- Ga on W's site in amorphous W2C, mean over sites: r2SCAN (remark: not checked against measurements; a learned potential made the glass; only 1 site gave a value; sites were chosen for an easy hop of the host's atom) binding energy to a neighbouring W vacancy (positive if they attract) -1.27 eV, barrier to hop into a neighbouring W vacancy 0.79 eV, activation energy of the vacancy hop relative to W's own (barrier difference less binding) 1.04 eV
- W-site Ge in amorphous WSi2, sample mean, one value per site: r2SCAN (remark: not checked against measurements; a learned potential made the glass; some hops differ from the host atom's; only 2 sites gave a value; sites were chosen for an easy hop of the host's atom) binding energy to a neighbouring W vacancy (positive if they attract) 0.47 eV
- W-site Si in amorphous W64B20N16, sample mean, one value per site: r2SCAN (remark: not checked against measurements; a learned potential made the glass; some hops differ from the host atom's; sites were chosen for an easy hop of the host's atom) binding energy to a neighbouring W vacancy (positive if they attract) -0.14 eV, activation energy of the vacancy hop relative to W's own (barrier difference less binding) -0.45 eV